Task: estimate the harmonic transition-state theory on r2SCAN+rVV10//rev-vdW-DF2 result for the loss of one O atom from adsorbed MoOBr3 to the Mo(321) surface, leaving MoBr3* and O* (remark: the same calculation in rev-vdW-DF2 missed its lab check on barriers; further bonds break past the saddle).
Answer: log10 of the forward rate constant in s⁻¹ (200 °C) 7.1, log10 of the forward rate constant in s⁻¹ (300 °C) 8.3 and log10 of the forward rate constant in s⁻¹ (400 °C) 9.1

Q: What does harmonic transition-state theory on rev-vdW-DF2 give for the reaction Ru(CH2C(CH)CH2)(CO)3* → Ru(CO)3* + CH2C(CH)CH2* on Ru(0001) (remark: this method missed its lab check on barriers; a ligand is bound by another atom than usual; only an estimate, as no saddle converged)?
A: The log10 of the forward rate constant in s⁻¹ (200 °C) is 7.8, the log10 of the forward rate constant in s⁻¹ (300 °C) is 8.9 and the log10 of the forward rate constant in s⁻¹ (400 °C) is 9.6.

Q: What does harmonic transition-state theory on r2SCAN+rVV10//rev-vdW-DF2 give for H loss from Si2H6* to give SiH3SiH2* and H* on the Si-terminated (10-11) facet of hexagonal-phase MoSi2 (remark: the same calculation in rev-vdW-DF2 missed its lab check on barriers; the saddle is mainly another motion than the bond's breaking)?
A: The log10 of the forward rate constant in s⁻¹ (200 °C) is 9.6, the log10 of the forward rate constant in s⁻¹ (300 °C) is 10.0, the log10 of the forward rate constant in s⁻¹ (400 °C) is 10.3 and the log10 of the reaction probability per collision from the gas (300 °C) is -2.0.

Task: estimate the harmonic transition-state theory on r2SCAN+rVV10//rev-vdW-DF2 result for the surface reaction CoCl2* + H* ⟶ CoCl* + HCl* on the Co/Si-terminated CoSi(100) slab (remark: the same calculation in rev-vdW-DF2 missed its lab check on barriers; the energy of spin polarization is rev-vdW-DF2's; the slab's lower magnetic state isn't used).
Answer: log10 of the forward rate constant in s⁻¹ (200 °C, per site at unit coverages) -5.0, log10 of the forward rate constant in s⁻¹ (300 °C, per site at unit coverages) -1.6, log10 of the forward rate constant in s⁻¹ (400 °C, per site at unit coverages) 0.7 and log10 of the backward rate constant in s⁻¹ (300 °C, per site at unit coverages) 11.0

Task: estimate the harmonic transition-state theory on optB88-vdW//rev-vdW-DF2 result for the reaction Al(C2H5)F2* → Al(C2H5)F* + F* on Al/Ni-terminated NiAl(110) (remark: the same calculation in rev-vdW-DF2 missed its lab check on barriers).
Answer: log10 of the forward rate constant in s⁻¹ (200 °C) 5.9, log10 of the forward rate constant in s⁻¹ (300 °C) 7.2, log10 of the forward rate constant in s⁻¹ (400 °C) 8.1, log10 of the backward rate constant in s⁻¹ (300 °C, per site at unit coverages) 12.5 and log10 of the reaction probability per collision from the gas (300 °C) 0.0

Task: estimate the harmonic transition-state theory on r2SCAN+rVV10//rev-vdW-DF2 result for the loss of one H atom from adsorbed BHF2 to the W(110) surface, leaving BF2* and H* (remark: the same calculation in rev-vdW-DF2 missed its lab check on barriers).
Answer: log10 of the forward rate constant in s⁻¹ (200 °C) 11.5, log10 of the forward rate constant in s⁻¹ (300 °C) 11.9, log10 of the forward rate constant in s⁻¹ (400 °C) 12.2, log10 of the backward rate constant in s⁻¹ (300 °C, per site at unit coverages) 10.7 and log10 of the reaction probability per collision from the gas (300 °C) 0.0

Task: estimate the harmonic transition-state theory on rev-vdW-DF2 result for the reaction HI* → H* + I* on Ni/Si-terminated NiSi(010) (axes b < a < c) (remark: this method missed its lab check on barriers; no saddle was found on the path).
Answer: log10 of the forward rate constant in s⁻¹ (200 °C) 12.8, log10 of the forward rate constant in s⁻¹ (300 °C) 13.0, log10 of the forward rate constant in s⁻¹ (400 °C) 13.1, log10 of the backward rate constant in s⁻¹ (300 °C, per site at unit coverages) -0.2 and log10 of the reaction probability per collision from the gas (300 °C) 0.0

Q: What does harmonic transition-state theory on r2SCAN+rVV10//rev-vdW-DF2 give for the loss of one H atom from adsorbed HCHO to the Ir(111) surface, leaving HCO* and H* (remark: the same calculation in rev-vdW-DF2 missed its lab check on barriers; the saddle is mainly another motion than the bond's breaking)?
A: The log10 of the forward rate constant in s⁻¹ (200 °C) is 11.3, the log10 of the forward rate constant in s⁻¹ (300 °C) is 11.6, the log10 of the forward rate constant in s⁻¹ (400 °C) is 11.8, the log10 of the backward rate constant in s⁻¹ (300 °C, per site at unit coverages) is 3.8 and the log10 of the reaction probability per collision from the gas (300 °C) is 0.0.

Q: What does harmonic transition-state theory on optB88-vdW//rev-vdW-DF2 give for the reaction SiCl3CH2CHCH2* → CH2CHCH2* + SiCl3* on Co/Si-terminated CoSi2(110) (remark: the same calculation in rev-vdW-DF2 missed its lab check on barriers; only an estimate, as no saddle converged)?
A: The log10 of the forward rate constant in s⁻¹ (200 °C) is 0.5, the log10 of the forward rate constant in s⁻¹ (300 °C) is 2.6, the log10 of the forward rate constant in s⁻¹ (400 °C) is 4.1, the log10 of the backward rate constant in s⁻¹ (300 °C, per site at unit coverages) is 0.0 and the log10 of the reaction probability per collision from the gas (300 °C) is -4.2.

Q: What does harmonic transition-state theory on optB88-vdW//rev-vdW-DF2 give for the reaction SiHN(C(CH3)(NCH3))(CH3)* → SiN(C(CH3)(NCH3))(CH3)* + H* on Rh(111) (remark: the same calculation in rev-vdW-DF2 missed its lab check on barriers; no saddle, as the path falls straight to the products)?
A: The log10 of the forward rate constant in s⁻¹ (200 °C) is 11.7, the log10 of the forward rate constant in s⁻¹ (300 °C) is 11.9, the log10 of the forward rate constant in s⁻¹ (400 °C) is 12.0 and the log10 of the backward rate constant in s⁻¹ (300 °C, per site at unit coverages) is 10.0.

Q: What does harmonic transition-state theory on r2SCAN+rVV10//rev-vdW-DF2 give for CH3CHCH3_ads → CH3CCH3_ads + H_ads on silicon-terminated tetragonal WSi2(112) (remark: the same calculation in rev-vdW-DF2 missed its lab check on barriers; the barrier may be too low, as DFT didn't follow the whole path)?
A: The log10 of the forward rate constant in s⁻¹ (200 °C) is -3.6, the log10 of the forward rate constant in s⁻¹ (300 °C) is -0.8, the log10 of the forward rate constant in s⁻¹ (400 °C) is 1.2 and the log10 of the backward rate constant in s⁻¹ (300 °C, per site at unit coverages) is 3.7.

Q: What does harmonic transition-state theory on r2SCAN+rVV10//rev-vdW-DF2 give for the reaction SiF* → F* + Si* on Si/Ti-terminated C54-TiSi2(131) (axes a < b < c) (remark: the same calculation in rev-vdW-DF2 missed its lab check on barriers; the saddle is mainly another motion than the bond's breaking)?
A: The log10 of the forward rate constant in s⁻¹ (200 °C) is 10.7, the log10 of the forward rate constant in s⁻¹ (300 °C) is 11.0, the log10 of the forward rate constant in s⁻¹ (400 °C) is 11.2 and the log10 of the backward rate constant in s⁻¹ (300 °C, per site at unit coverages) is 3.7.

Q: What does harmonic transition-state theory on r2SCAN+rVV10//rev-vdW-DF2 give for the reaction iPr-amd* → CH3CH(CH3)NC(CH3)NC(CH3)CH3* + H* on Cu(111) (iPr-amd: N,N'-diisopropylacetamidinate) (remark: the same calculation in rev-vdW-DF2 missed its lab check on barriers)?
A: The log10 of the forward rate constant in s⁻¹ (200 °C) is 3.3, the log10 of the forward rate constant in s⁻¹ (300 °C) is 5.0, the log10 of the forward rate constant in s⁻¹ (400 °C) is 6.2 and the log10 of the backward rate constant in s⁻¹ (300 °C, per site at unit coverages) is 8.3.

Q: What does harmonic transition-state theory on r2SCAN+rVV10//rev-vdW-DF2 give for CH3CH2C(O)CCHCHC(ads) → CH3CH2CO(ads) + CCHCHC(ads) on Co(0001) (remark: the same calculation in rev-vdW-DF2 missed its lab check on barriers; its magnetic state may differ from rev-vdW-DF2's)?
A: The log10 of the forward rate constant in s⁻¹ (200 °C) is 4.5, the log10 of the forward rate constant in s⁻¹ (300 °C) is 6.0, the log10 of the forward rate constant in s⁻¹ (400 °C) is 7.1 and the log10 of the backward rate constant in s⁻¹ (300 °C, per site at unit coverages) is 10.4.

Task: estimate the harmonic transition-state theory on rev-vdW-DF2 result for the reaction Cu(CF3C(O)CC(CF3)O)(vtms)* → Cu(vtms)* + CF3C(O)CC(CF3)O* on Al-terminated θ-CuAl2(001) (vtms: vinyltrimethylsilane, SiC5H12) (remark: this method missed its lab check on barriers).
Answer: log10 of the forward rate constant in s⁻¹ (200 °C) 4.4, log10 of the forward rate constant in s⁻¹ (300 °C) 6.0, log10 of the forward rate constant in s⁻¹ (400 °C) 7.2 and log10 of the backward rate constant in s⁻¹ (300 °C, per site at unit coverages) 1.0

Task: estimate the harmonic transition-state theory on r2SCAN+rVV10//rev-vdW-DF2 result for CH3NCH(ads) → CH2NCH(ads) + H(ads) on HfN(100) with mixed Hf/N termination (remark: the same calculation in rev-vdW-DF2 missed its lab check on barriers; the program warned about an electronic state).
Answer: log10 of the forward rate constant in s⁻¹ (200 °C) 1.9, log10 of the forward rate constant in s⁻¹ (300 °C) 3.8, log10 of the forward rate constant in s⁻¹ (400 °C) 5.1 and log10 of the backward rate constant in s⁻¹ (300 °C, per site at unit coverages) 5.4